r²SCAN+rVV10 run on CoMnSe4 [P2/m] finished: average Co Bader charge = 0.57 e, average Mn Bader charge = 1.10 e, average Se Bader charge = -0.42 e